Simulation summary

gaseous Sn(iPr)(NMe2)2⁺, singlet, cation of: bis(dimethylamido)(isopropyl)tin
functional: ωB97X-D3(BJ)
zero-point vibrational energy (ZPVE): 7.083 eV

pristine Ir(111), C atom (bonded to 2 H and C, and to Ir of the surface) of intact adsorbed AlEt3, coverage = 0.98/nm2
functional: r2SCAN ΔSCF on r2SCAN+rVV10 geometries
remark: its lab check passed, but had no case like this; partly dissociated, with a bond stretched by over 18%
E_B(C 1s) (E_F = 0, calibrated to one experimental line): 283.90 eV